{"compound": "triclinic BiW2Se2S2BrCl2", "space_group": "P1", "system": "P at the S position", "method": "r²SCAN+rVV10, against HSE06's band edges", "acceptor level above the VBM [eV]": 0.32, "energy separation between the deepest defect level and the nearest band edge [eV]": 0.32}